Calculations on a regular Si-O bond near the interface of HfO2 on Si(001) (0.4 Å into the Si from interface 1, the upper (001) face of Si against HfO2, total charge 0, reaction: among the atoms of Si-O + HF, a step that breaks Si-O, Hf-O, O-Hf, O-H, Hf-F, Hf-O, O-Hf, Hf-O and Hf-F and forms Si-F, O-H, O-Hf, O-Hf, Hf-O, Hf-O and O-Hf) with r²SCAN+rVV10 (remark: one path at one site in one model; may include a change elsewhere in the stack; not checked against measurements) yield an initial-state energy relative to the isolated neutral site and gas-phase HF of -1.05 eV and an energy of the reaction-path end point relative to the neutral site and HF at infinite separation of 1.21 eV.